DFT results

We ran scalar-relativistic r2SCAN on an isolated pair of neutral La and Hg atoms (lowest electronic state found, relative to the separate atoms) (remark: not checked against measurements; r2SCAN's free La atom has a configuration that isn't the lowest in CCSD(T)) and found that its interaction energy (1.2 Å apart) is 147.0 eV, its interaction energy (1.3 Å apart) is 96.90 eV, its interaction energy (1.4 Å apart) is 64.95 eV, its interaction energy (1.5 Å apart) is 44.13 eV, its interaction energy (1.6 Å apart) is 30.30 eV and its interaction energy (1.8 Å apart) is 14.37 eV.